* InGaZnO4 (amorphous, low density, 5.53 g/cm³), O atom (bonded to 2 In and 1 Zn; 3.20 Å from the defect) at an O vacancy (charge +2; the missing O was bonded to 3 In and 1 Ga; nearest metals Ga at 2.1 Å, In at 2.3 Å, In at 2.6 Å, In at 2.6 Å and Ga at 3.3 Å): HSE06 on r²SCAN geometries (remark: such values missed their lab check; a learned potential made the glass; includes a lasting rearrangement of the glass) C_Q(¹⁷O) 5.04 MHz